Computed values

Q: What does rev-vdW-DF2//r²SCAN+rVV10 give for the reaction Ba* + 2 F* + 2 H2(g) → Ba vacancy + BaH2(g) + 2 HF(g) at a top Ba atom (originally bonded to 7 F) on (111) BaF2 (surface unit cell of 1.48 nm²) (remark: r2SCAN+rVV10 missed its lab check on which materials etch)?
A: The overall reaction energy, normalized per atom removed is 10.33 eV.

Task: estimate the r²SCAN+rVV10 result for the reaction Cu* + Cl* + H2O(g) → Cu vacancy + Cu(OH)(g) + HCl(g) at a top Cu atom (originally bonded to 3 Cl) on CuCl(110) (1.60 nm² cell) (remark: this method missed its lab check on which materials etch; the whole slab distorted, so it may not be the real surface).
Answer: overall reaction energy, normalized per atom removed 4.29 eV

Task: estimate the rev-vdW-DF2//r²SCAN+rVV10 result for the reaction La* + 3 F* + 3 H2O(g) → La vacancy + La(OH)3(g) + 3 HF(g) at a top La atom (originally bonded to 9 F) on (0001) LaF3 (surface unit cell of 1.33 nm²) (remark: r2SCAN+rVV10 missed its lab check on which materials etch).
Answer: overall reaction energy, normalized per atom removed 7.44 eV

Task: estimate the r²SCAN+rVV10 result for the reaction Sc* + 3 F* + CH3SH(g) → Sc vacancy + ScF2(SCH3)(g) + HF(g) at a top Sc atom (originally bonded to 5 F) on 5-coordinated surface site of ScF3 (100) (surface unit cell of 1.62 nm²) (remark: this method missed its lab check on which materials etch; includes a rearrangement of the surface; the vacancy's form may be peculiar to r2SCAN+rVV10).
Answer: overall reaction energy, normalized per atom removed 6.33 eV

Task: estimate the ωB97M-V//r²SCAN+rVV10 result for the reaction Hf* + 4 F* + 4 SiCl4(g) → Hf vacancy + HfCl4(g) + 4 SiFCl3(g) at a top Hf atom (originally bonded to 6 F) on (-111) HfF4 (surface unit cell of 1.78 nm²) (remark: r2SCAN+rVV10 missed its lab check on which materials etch).
Answer: overall reaction energy, normalized per atom removed 1.62 eV

Task: estimate the RPBE//r²SCAN+rVV10 result for the etch reaction CrF3(s) + Hhfac(g) → CrF2(hfac)(g) + HF(g) of bulk CrF3 [R-3c] (remark: only r2SCAN+rVV10 has a lab check's verdict).
Answer: overall reaction energy, normalized per atom removed 1.45 eV

Q: What does r²SCAN+rVV10 give for the reaction Sn* + 4 F* + 2 pyridine(g) → Sn vacancy + SnF4(py)2(g) (py = pyridine) at a top Sn atom (originally bonded to 5 O and 1 F) on fluorinated (110) surface of rutile SnO2 bearing 9.3 F atoms per nm² (surface unit cell of 1.29 nm²) (remark: not checked against measurements; sensitive to the slab's thickness)?
A: The overall reaction energy, normalized per atom removed is 3.19 eV.

Task: estimate the r²SCAN+rVV10 result for the reaction Zr* + 4 F* + 3 CH3OH(g) → Zr vacancy + ZrF(OCH3)3(g) + 3 HF(g) at a top Zr atom (originally bonded to 6 F) on glassy ZrF4 (surface unit cell of 1.39 nm²) (remark: this method missed its lab check on which materials etch; one site of one small amorphous model).
Answer: overall reaction energy, normalized per atom removed 4.33 eV

Q: What does rev-vdW-DF2//r²SCAN+rVV10 give for the reaction Al* + 3 F* + 2 Ga(NMe2)3(g) → Al vacancy + AlF(NMe2)2(g) + 2 GaF(NMe2)2(g) at a top Al atom (originally bonded to 6 F) on sixfold-coordinated site on the α-AlF3 (01-12) surface (surface unit cell of 1.92 nm²) (remark: r2SCAN+rVV10 missed its lab check on which materials etch)?
A: The overall reaction energy, normalized per atom removed is 5.34 eV.

Task: estimate the HSE06-D3(BJ)//r²SCAN+rVV10 result for the reaction Ga* + 3 F* + 3 Hacnac(g) → Ga vacancy + Ga(acnac)3(g) + 3 HF(g) (acnac = 4-iminopent-2-en-2-olate) at a top Ga atom (originally bonded to 5 F) on 5-coordinated surface site of GaF3 (01-12) (surface unit cell of 2.01 nm²) (remark: r2SCAN+rVV10 missed its lab check on which materials etch).
Answer: overall reaction energy, normalized per atom removed 3.48 eV

Task: estimate the ωB97M-V//r²SCAN+rVV10 result for the etch reaction ZnF2(s) + CH3COOH(g) → ZnF(CH3COO)(g) + HF(g) of bulk crystalline ZnF2 [P42/mnm] (remark: only r2SCAN+rVV10 has a lab check's verdict).
Answer: overall reaction energy, normalized per atom removed 2.50 eV

Q: What does HSE06-D3(BJ)//r²SCAN+rVV10 give for the reaction Hf* + 4 F* + 4 HCl(g) → Hf vacancy + HfCl4(g) + 4 HF(g) at a top Hf atom (originally bonded to 6 F; already out on the surface, 6.3 Å from its lattice site) on fluorinated (-111) surface of monoclinic HfO2 with 18.3 F atoms per nm² (rebuilt surface, 1.31 nm² simulation cell) (remark: r2SCAN+rVV10 missed its lab check on which materials etch; the surface has many rebuilt forms, and lower ones may exist; the surface is metastable, as it has a lower form)?
A: The overall reaction energy, normalized per atom removed is 2.96 eV.

Q: What does ωB97M-V//r²SCAN+rVV10 give for the etch reaction YF3(s) + 3 HI(g) → YI3(g) + 3 HF(g) of bulk crystalline YF3 [Pnma] (remark: only r2SCAN+rVV10 has a lab check's verdict)?
A: The overall reaction energy, normalized per atom removed is 5.12 eV.

Q: What does HSE06-D3(BJ)//r²SCAN+rVV10 give for the etch reaction SnF4(s) + 2 H2O(g) → SnF2(OH)2(g) + 2 HF(g) of bulk crystalline SnF4 [I4/mmm] (remark: only r2SCAN+rVV10 has a lab check's verdict)?
A: The overall reaction energy, normalized per atom removed is 2.13 eV.

Task: estimate the ωB97M-V//r²SCAN+rVV10 result for the etch reaction SrF2(s) + en(g) → SrF2(en)(g) (en = ethylenediamine) of bulk crystalline SrF2 [Fm-3m] (remark: only r2SCAN+rVV10 has a lab check's verdict).
Answer: overall reaction energy, normalized per atom removed 3.17 eV

Task: estimate the r²SCAN+rVV10 result for the reaction La* + 3 Htfac(g) → La vacancy holding 3 H + La(tfac)3(g) (tfac = trifluoroacetylacetonate) at a top La atom (originally bonded to 6 O) on bare hexagonal La2O3(0001) (1.20 nm² cell) (remark: this method missed its lab check on which materials etch).
Answer: overall reaction energy, normalized per atom removed -2.02 eV

Task: estimate the ωB97M-V//r²SCAN+rVV10 result for the etch reaction InF3(s) + CH3SH(g) → InF2(SCH3)(g) + HF(g) of bulk crystalline InF3 [R-3c] (remark: only r2SCAN+rVV10 has a lab check's verdict).
Answer: overall reaction energy, normalized per atom removed 3.01 eV

Task: estimate the RPBE//r²SCAN+rVV10 result for the reaction Ni* + 2 F* + 2 NH3(g) → Ni vacancy + NiF2(NH3)2(g) at a top Ni atom (originally bonded to 5 F) on (110) NiF2 (surface unit cell of 1.20 nm²) (remark: not checked against measurements; a structure isn't fully relaxed; another spin state is close in energy).
Answer: overall reaction energy, normalized per atom removed 0.85 eV

Q: What does rev-vdW-DF2//r²SCAN+rVV10 give for the etch reaction 1/2 Ga2O3(s) + 3 HCl(g) + en(g) → GaCl3(en)(g) + 1.5 H2O(g) (en = ethylenediamine) of bulk crystalline Ga2O3 [C2/m] (remark: only r2SCAN+rVV10 has a lab check's verdict)?
A: The overall reaction energy, normalized per atom removed is -1.69 eV.

Q: What does HSE06-D3(BJ)//r²SCAN+rVV10 give for the reaction Ti* + 4 CH3SH(g) → Ti vacancy holding 4 H + Ti(SCH3)4(g) at a top Ti atom (originally bonded to 5 O) on (110)-oriented rutile TiO2 with a bare surface (surface unit cell of 1.15 nm²) (remark: r2SCAN+rVV10 missed its lab check on which materials etch; sensitive to the slab's thickness)?
A: The overall reaction energy, normalized per atom removed is 0.71 eV.

Q: What does r²SCAN+rVV10 give for the reaction Al* + 3 F* + 2 H2O(g) → Al vacancy + AlF(OH)2(g) + 2 HF(g) at a top Al atom (originally bonded to 3 F and 3 O) on fluorinated α-Al2O3(0001), with 10.2 F per nm² (in a rebuilt form of the surface, 1.37 nm² cell) (remark: this method missed its lab check on which materials etch; the surface has many rebuilt forms, and lower ones may exist)?
A: The overall reaction energy, normalized per atom removed is 5.74 eV.

Q: What does RPBE//r²SCAN+rVV10 give for the reaction Mg* + 2 Cl* + SMe2(g) → Mg vacancy + MgCl2(SMe2)(g) at a top Mg atom (originally bonded to 5 Cl) on (10-14) MgCl2 (surface unit cell of 1.56 nm²) (remark: not checked against measurements)?
A: The overall reaction energy, normalized per atom removed is 1.27 eV.

Q: What does HSE06-D3(BJ)//r²SCAN+rVV10 give for the reaction Co* + 2 Cl* + C2H6(g) → CoCl(C2H5)(g) + HCl(g) at the added Co atom (originally bonded to 4 Cl) on CoCl2(10-14) with one added CoCl2 unit (1.49 nm² cell) (remark: r2SCAN+rVV10 missed its lab check on which materials etch; another spin state is close in energy)?
A: The overall reaction energy, normalized per atom removed is 3.40 eV.

Q: What does HSE06-D3(BJ)//r²SCAN+rVV10 give for the reaction Co* + 2 CF3COOH(g) → Co vacancy holding 2 H + Co(CF3COO)2(g) at a top Co atom (originally bonded to 5 O) on adsorbate-free CoO(100) (surface unit cell of 1.42 nm²) (remark: r2SCAN+rVV10 missed its lab check on which materials etch; a structure isn't fully relaxed)?
A: The overall reaction energy, normalized per atom removed is 0.70 eV.